DFT results

PBEsol gives B2 N1 P1 (space group P-4m2, #115) ((001) biaxial strain, ε = +1.6%) (remark: doubtful: the gap is so narrow that the bands may be inverted) a directional harmonic mean hole mass ⟨1/mh*⟩⁻¹ of 0.266 m0. PBEsol+SOC gives Na4RaP2 (space group R-3m) a directional harmonic mean hole mass ⟨1/mh*⟩⁻¹ of 0.280 m0. r²SCAN+D3(BJ)-ATM predicts that O4 Se1 Te1 (space group C2221, #20) has a directional harmonic mean hole mass ⟨1/mh*⟩⁻¹ of 2.251 m0. LAK predicts that Al1 As2 In3 P1 Sb1 (space group Cm, #8) has a directional harmonic mean hole mass ⟨1/mh*⟩⁻¹ of 0.154 m0. r2SCAN predicts that Cu1 Hg1 Li1 S4 Si1 (space group I-4, #82) (remark: doubtful) has a directional harmonic mean hole mass ⟨1/mh*⟩⁻¹ of 3.470 m0. LDA predicts that Ge1 Li2 Mo1 N4 (space group I-4, #82) (remark: doubtful) has a directional harmonic mean hole mass ⟨1/mh*⟩⁻¹ of 2.009 m0. SOGGA gives Ba5 O8 Sr1 Zr1 (space group Immm, #71) (remark: doubtful) a directional harmonic mean hole mass ⟨1/mh*⟩⁻¹ of 0.990 m0. TASK predicts that NbIrSn (space group F-43m) (remark: doubtful) has a directional harmonic mean hole mass ⟨1/mh*⟩⁻¹ of 0.669 m0. HLE17 predicts that AgGaP2Se2S4 (space group P1) (remark: doubtful) has a directional harmonic mean hole mass ⟨1/mh*⟩⁻¹ of 1.031 m0. r²SCAN+D3(BJ) gives BaIn2O4 (space group P21/m) a directional harmonic mean hole mass ⟨1/mh*⟩⁻¹ of 1.477 m0. MGGAC predicts that Ca4 Po3 S1 (space group Pm-3m, #221) has a directional harmonic mean hole mass ⟨1/mh*⟩⁻¹ of 0.351 m0. r2SCAN gives Rb2NaRhI2Br4 (space group C2/m) (remark: doubtful) a directional harmonic mean hole mass ⟨1/mh*⟩⁻¹ of 3.302 m0.